orthorhombic In$_3$Se$_2$ (Fdd2), neutral Se$_{\mathrm{i}}$ center, In-rich limit, 30-atom supercell by N12 (remark: doubtful: it includes the strain energy of another functional's geometry) -> energy of formation 0.96 eV
trigonal ordered Zr$_{0.25}$Ti$_{0.75}$Zn$_2$ (P3m1), neutral Va$_{\mathrm{Zn}}$ center (site 1 of 4), 36-atom cell, μ$_i$ = μ$_i$(pure element) by PET-OMat-S (machine-learned potential) -> energy of formation 1.33 eV
trigonal ordered PtS$_{0.8}$Se$_{0.6}$Te$_{0.6}$ (P3m1), neutral Te$_{\mathrm{i}}$ center, 45-atom cell, μ$_i$ = μ$_i$(pure element) by rVV10 (remark: doubtful: the cell, or its vacuum, may be too small for this result) -> energy of formation 2.39 eV
rhombohedral CuInSn (R-3m), neutral H$_{\mathrm{i}}$ center, 24-atom cell, μ$_i$ = μ$_i$(pure element) by GGA-PBEsol -> energy of formation 0.74 eV